{"compound": "Ga₂PBi(110) slab", "space_group": "No. 122", "system": "4.2 Å film", "method": "MGGAC", "ionization energy [eV]": 5.4}
{"compound": "orange HgI₂", "space_group": "No. 141", "system": "2D slab, 2 layers", "method": "rVV10", "ionization energy [eV]": 6.2}
{"compound": "Sb₄S₂SeTe₃", "space_group": "No. 8", "system": "2D slab, 1 layer", "method": "r²SCAN+D3(BJ)", "remark": "doubtful", "ionization energy [eV]": 6.0}
{"compound": "RhBr₃", "space_group": "No. 12", "system": "2D slab, 1 layer", "method": "LDA", "ionization energy [eV]": 6.1}